First-principles data

B3 aluminium arsenide, Na substitutional on Al, dopant-favourable growth limit, (Δμ_Na, Δμ_Al) = (-0.92, -1.14) eV with respect to the elements by r2SCAN with HSE06 band edges (remark: not checked against measurements) → charge-state +1 formation energy (E_F at the VB maximum) 2.72 eV, charge-state -2 formation energy (E_F at the VB maximum) 4.55 eV
isolated neutral Ar–Cs diatomic system, state: lowest found, energy reference: free atoms by scalar-relativistic CCSD(T) (remark: not checked against measurements) → two-body interaction energy at 2.6 Å separation 1.198 eV, two-body interaction energy at 2.8 Å separation 0.610 eV, two-body interaction energy at 3 Å separation 0.312 eV, two-body interaction energy at 3.25 Å separation 0.140 eV, two-body interaction energy at 3.5 Å separation 0.069 eV, two-body interaction energy at 3.75 Å separation 0.038 eV
water attack on Si(OH)F2-OH with Si–O bond rupture under aqueous conditions, pure water, 3 explicit water molecules added, via the associative pathway by ωB97M-V/C-PCM//B3LYP-D4 (remark: this method missed its lab check) → free energy of the pre-reaction complex with respect to the isolated reactants at 25 °C 5.7 kJ/mol, Gibbs free energy of the first transition state (Si-O bond formation) relative to the separated reactants at 25 °C 28.0 kJ/mol, ΔG_IM relative to the sum of the isolated reactants (adduct intermediate, T = 25 °C) 20.0 kJ/mol, ΔG‡ of TS2 (Si–O scission with 2 H transfers, 25 °C) measured from the separated reactants 75.3 kJ/mol, Gibbs free energy change from the separated reactants to the product complex at 25 °C 5.9 kJ/mol
isolated neutral N–Cl diatomic system, best candidate found for the electronic ground state by scalar-relativistic r2SCAN → gap from the lowest to the next electron configuration found with the atoms 0.1 Å apart 0.50 eV, gap from the lowest to the next electron configuration found with the atoms 0.125 Å apart 0.42 eV, gap from the lowest to the next electron configuration found with the atoms 0.15 Å apart 0.31 eV, gap from the lowest to the next electron configuration found with the atoms 0.6 Å apart 0.60 eV